At the r2SCAN+U level, PbEu2I6 in R-3m shows a Curie Weiss temperature of 5.6 K.

According to r2SCAN+rVV10, CsAuS3 in C2/c has a quadrupole coupling size (Au) of 741 MHz and a highest NQR line (Au) of 372 MHz.

According to r²SCAN, La5CoAu2 in Pbam has a quadrupole coupling size (Au) of 359 MHz and a highest NQR line (Au) of 190 MHz.

According to r²SCAN, UNiSi in Pnma has a mean Bader charge (U) of 1.31 e, a mean Bader charge (Ni) of -0.66 e and a mean Bader charge (Si) of -0.66 e.

According to r2SCAN+rVV10, RbUS2 in R-3m has a states at the Fermi level per eV per atom of its element (U 6d) of 0.050, a states at the Fermi level per eV per atom of its element (U 5f) of 0.47 and a states at the Fermi level per eV per atom of its element (S 3p) of 0.024.

According to r²SCAN, Ba3Lu2OsO9 in P-3m1 has a field gradient Vzz (Lu) of -0.16 ×10²¹ V/m², a highest NQR line (Lu) of 2.86 MHz, a field gradient Vzz (Os) of -3.56 ×10²¹ V/m² and a field gradient's asymmetry (Os) of 0.00.

According to r2SCAN+U shifted to the HSE06 gap, NiTi3V2(PO4)6 in R3 has a refractive index at 589 nm of 1.49 and a direct absorption at 589 nm of 6.6 per μm.

At the HSE06 + spin-orbit coupling level, RbC8 in Fddd shows a undoped Seebeck coefficient with scattering by density of states (900 K) of -1 μV/K.

According to r2SCAN + spin-orbit coupling, TiMn4Ga in C2/m has a magnetic anisotropy constant of 0.57 MJ/m³ and a magnetic anisotropy energy of 0.078 meV per magnetic atom.

At the HSE06 with a spin-orbit shift level, GeBi2Te4/WSe2 bilayer shows a computed lower sheet's gap of 1.720 eV and a computed upper sheet's gap of 0.532 eV.

According to r²SCAN, TiAuGaAl in Pmmm has a quadrupole coupling size (Au) of 263 MHz and a highest NQR line (Au) of 136 MHz.

According to r2SCAN+rVV10, BaAu2P4 (001) grown on TiO2 (110) [P4_2/mnm] has a work of separation of 0.68 J/m², a shortest distance across of 2.61 Å and an interface dipole of -2.54 eV.

According to r²SCAN, GdAuZn2 in Cmcm has a quadrupole coupling size (Au) of 168 MHz and a highest NQR line (Au) of 94.2 MHz.

At the r²SCAN level, ordered Hf0.875Zr0.125O2 in I-4m2 shows an electron polaron mass of 3.0 m_e.

According to r2SCAN with HSE06 band edges, the N(i) defect in Mg3MoN4 in Pmn2_1 (equilibrated with the crystal's decomposition phases) (remark: further charges may be stable) has a formation energy with Fermi level at valence band top (charge +3) of 1.20 eV.

According to HSE06 + spin-orbit coupling, electron carriers in Pb3Ti2O7 in I4/mmm has a highest power factor over relaxation time (300 K) of 11 ×10¹⁰ W/(m K² s), a highest power factor over relaxation time (600 K) of 29 ×10¹⁰ W/(m K² s) and a highest power factor over relaxation time (900 K) of 58 ×10¹⁰ W/(m K² s).

According to r2SCAN with hybrid band edges, the GaSb/amorphous Ti0.7Ta0.3O1.56N0.39 interface (remark: a learned potential made the glass; this method failed its lab check) has an electron barrier of 0.682 eV.

At the r²SCAN level, Y2CoRhAl in Imm2 (remark: The state that began with all its spins parallel has lost its moments, and lies 25 meV per spin above this order in r2SCAN, which is far less than parallel spins do in the model. So its spins don't follow the model, and none of these values can be relied on) shows a Neel temperature of 176 K, a mean field temperature of 324 K, a magnon bandwidth of 204 meV and a fastest magnon speed of 110 km/s.

At the r2SCAN+rVV10 level, I-42d MgGeAs2(101) on I-42d AgInS2(101), fit 2 shows a work of separation of 0.88 J/m² and an interface dipole of -0.80 eV.

At the r2SCAN with HSE06 band edges level, the H(i) defect in Ag2Zn3F8 in C2/m shows a transition level below conduction band (+1/-1) of 0.61 eV.

According to r2SCAN + spin-orbit coupling, TiFe6Ge6 in P6/mmm has an orbital moments (spins along c, Fe) of 0.053 μB and an orbital moments (spins along a, Fe) of 0.054 μB.

According to r2SCAN + spin-orbit coupling, electrons in Ge5Si11 in P1 (remark: The undoped crystal's own electrons and holes change the coefficient by 10 μV/K or more up to 10¹⁹ per cm³ at 900 K, and the second set's often at heavier doping and lower temperature too. Those values hang on the gap, and on giving electrons and holes the same relaxation time. r2SCAN usually makes a gap too narrow. HSE06 gives these bands a gap of 1.03 eV) has a highest power factor over relaxation time (900 K) of 67 ×10¹⁰ W/(m K² s).

At the HSE level, the Se(O) defect in amorphous Hf2Si2N2O5 (arithmetic mean over sites) (remark: this method failed its lab check in oxides; a learned potential made the glass) shows a transition level above valence band (+2/+1) of 1.58 eV, a transition level below conduction band (+2/+1) of 2.81 eV, a transition level above valence band (+1/0) of 0.93 eV, a transition level below conduction band (+1/0) of 3.45 eV, a transition level above valence band (+2/0) of 1.25 eV and a transition level below conduction band (+2/0) of 3.13 eV.

According to r²SCAN, Ba8RhPt2Zn in P2/m has a quadrupole coupling size (Zn) of 3.13 MHz and a highest NQR line (Zn) of 0.837 MHz.

At the r2SCAN + spin-orbit coupling level, Mn3Zn5 in Cmmm shows a magnetic anisotropy constant of 0.080 MJ/m³, a magnetic anisotropy energy of 0.019 meV per magnetic atom, a magnetic anisotropy field of 0.52 T, a magnetic hardness parameter of 0.82 and a bound on the energy product of 30 kJ/m³.

At the HSE06 + spin-orbit coupling level, a GaN/In0.25Al0.6875Ga0.0625N heterostructure, pseudomorphic on GaN(0001) (remark: the electron barrier from the first layer into the second missed its lab check) shows an electron barrier from the first layer into the second of -0.043 eV.

According to r²SCAN, AgRu2(P2O7)2 in P-1 (at 300 K) has a four phonon percent of heat carrying phonons scattering of 25.

At the r²SCAN level, RhIrPt2 in I-4m2 shows a field gradient Vzz (Ir) of 2.39 ×10²¹ V/m², a field gradient's asymmetry (Ir) of 0.00, a quadrupole coupling size (Ir) of 47.3 MHz and a highest NQR line (Ir) of 23.6 MHz.

At the r2SCAN+rVV10 with HSE06 band edges level, the BP (111)B/AgCd2GaS4 (110) heterojunction shows a valence offset (film less substrate) of 0.67 eV and a conduction offset (film less substrate) of 0.39 eV.

According to r2SCAN+rVV10, Cs6HoS4 in P6_3mc (remark: 4f levels left out) has a computed band gap of 0.74 eV.

At the r²SCAN level, BaPdPtO6 in P312 shows a rms displacement at 298 K (Ba, c) of 0.083 Å, a rms displacement at 298 K (Ba, perpendicular to c) of 0.109 Å, a rms displacement at 298 K (Pd, c) of 0.089 Å, a rms displacement at 298 K (Pd, perpendicular to c) of 0.071 Å, a rms displacement at 298 K (Pt, c) of 0.089 Å and a rms displacement at 298 K (Pt, perpendicular to c) of 0.070 Å.

According to r2SCAN+rVV10, RbAuS in Cmcm has a quadrupole coupling size (Au) of 727 MHz and a highest NQR line (Au) of 364 MHz.